Computed values

- SnHg3S4 (P-43m): PBEsol calculated smallest direct gap 0.964 eV
- Au3AgIn3Sb2 (C222): HSE06 (remark: doubtful: it includes the strain energy of another functional's geometry) energy relative to the I-4m2 order 2.376 meV/atom
- InGa4AlAs6 (Pmm2), on the lattice of InGa4AlP6: PBEsol median energy of the optical transitions 4.269 eV
- AgScSe2 (P3m1): PBEsol mean electron mass 0.77 m_e
- GeSn4S2Te3 (I4/mmm): r²SCAN lattice constant a 4.303 Å, lattice constant c 30.50 Å, density 5.849 g/cm³, mean distance to the nearest neighbour 2.967 Å
- Cu2Se3 (Immm): TM density of states within about 0.2 eV of the Fermi level 0.356 states/eV per atom
- beta-tungsten monoboride: r²SCAN density of states within about 0.2 eV of the Fermi level 0.374 states/eV per atom, mean Fermi velocity 6.866 10⁵ m/s
- Bi2Si2O7 (C2/m): r²SCAN mean electron mass 0.72 m_e
- Hf3NiN (Cmcm): r²SCAN bulk modulus 184 GPa
- HfTi4N5 (Immm), [010] axis strained uniaxially by +1%: rev-vdW-DF2 density of states within about 0.2 eV of the Fermi level 0.417 states/eV per atom
- MnNi2In3 (P4/mmm), at 6 GPa: PBEsol volume 15 Å³/atom
- CaZrPb2O6 (F-43m): r²SCAN (remark: doubtful) hole mass (harmonic mean over directions) 1.527 m_e
- Hf2Ir2Co2InGa (P-4m2), +1% biaxial strain in the (001) plane: r²SCAN volume 16 Å³/atom
- FeIr3 (Pm-3m): PBEsol volume 13 Å³/atom
- GST124 (GeSb2Te4), freestanding sheet, uniaxial strain εxx = +2%, x ∥ shortest lattice vector: PBEsol (remark: doubtful) electron affinity 4.9 eV
- laitakarite (Bi4Se3), [11-20] axis strained uniaxially by +1.2%: GFN1-xTB (tight binding) energy relative to the unstrained cell 0.609 meV/atom, uniaxial stress, positive in tension 0.592 GPa
- Mg2Be2ZnTe5 (R3m): PET-MAD-S 1.6 (machine-learned potential) energy of formation -0.4 eV/atom
- Ag3PSe4 (Pmn21), +0.8% (100) biaxial strain: r²SCAN hole mass (harmonic mean over directions) 0.957 m_e, energy relative to the unstrained cell 0.657 meV/atom, mean in-plane stress, positive in tension 0.572 GPa
- In2Te (Fmm2), under +3.6% shear between [100] and [010]: r²SCAN density of states within about 0.2 eV of the Fermi level 0.286 states/eV per atom, mean Fermi velocity 7.060 10⁵ m/s, energy relative to the unstrained cell 2.917 meV/atom, shear stress 0.778 GPa
- calcium telluride (CaTe) (R-3m): rev-vdW-DF2 (remark: doubtful: the cell is unstable against strain in DFT) elastic constant C11 39.85 GPa, elastic constant C12 36.05 GPa, elastic constant C13 1.06 GPa, elastic constant C33 11.06 GPa, elastic constant C44 -3.03 GPa
- Sr2Zn7Al (P-4m2): HSE06 density of states within about 0.2 eV of the Fermi level 0.428 states/eV per atom
- FeCoPd4Ni10 (C2/m): PET-OMat-S (machine-learned potential) volume 12 Å³/atom
- V4NiGaC2 (P-6m2): rSCAN volume 11 Å³/atom
- Au2ZnGa3 (Pn-3m): OFR2 calculated band gap 0.0 eV
- Ti3Al (P63/mmc), +2.4% biaxial strain in the (10-10) plane: HISS calculated band gap 0.0 eV; vs experiment: unstrained Ti3Al (P63/mmc): band gap = 0 eV (metallic, no gap)
- CaAuGa6 (P4/mmm), -3% (001) biaxial strain: r²SCAN strain normal to the (001) plane 4.456 %
- Fe5Al3 (Cmmm): LDA bulk modulus 227 GPa
- Nb7C2N5 (Immm), Immm-type order, 48% pairs of dissimilar atoms: r²SCAN lattice constant a 3.136 Å, lattice constant b 4.418 Å, lattice constant c 22.07 Å, density 8.085 g/cm³, mean distance to the nearest neighbour 2.186 Å
- molybdenum monoboride (MoB) (I41/amd): LDA density of states within about 0.2 eV of the Fermi level 0.330 states/eV per atom
- Ca2Al3Ga5 (Amm2), +2% biaxial strain in the (010) plane: rSCAN density of states within about 0.2 eV of the Fermi level 0.207 states/eV per atom
- C12H14Ru (P212121), pressurized to 1.5 GPa: r²SCAN+D3(BJ) (remark: without LO-TO splitting) top optical phonon 3216 cm-1
- AgCuPS4 (I-4): MACE-MPA-0 (machine-learned potential) energy of formation -0.2 eV/atom